Calculated properties

Within OFR2, V4SnN2O (P-6m2, hexagonal) (fixed Ti4SnN2O cell) is found to have a density of states within about 0.2 eV of the Fermi energy of 0.996 states/eV per atom.
ordered Zr0.5Ti0.5O2 (C2, monoclinic) ((001)-plane biaxial strain: +3%) was studied in DFT-r2SCAN, where its longest O–neighbour distance in the first coordination sphere equals 2.246 Å and its lattice strain perpendicular to the (001) planes equals -3.167 %.
AlBPSb (P3m1, trigonal) ((0001)-plane biaxial strain: +1%) was studied in SCAN0, where its calculated minimum direct energy gap equals 2.487 eV.
VNi (Pm-3m, cubic) was studied in DFT-PBEsol (remark: without LO-TO splitting), where its highest Γ-point phonon frequency equals 170 cm-1.